First-principles data

At the r²SCAN on HSE06 geometries level, yttrium on the hafnium site adjacent to interstitial hydrogen in monoclinic HfO₂ (charge -1, spin 1/2, about C1 symmetry, nucleus: Hf with 7 O at 2.05 to 2.24 Å, 3.54 Å from the atom with the most spin) (remark: this charge is never the stable one) shows a net spin on the atom (in its Voronoi cell) of 0.013 electrons.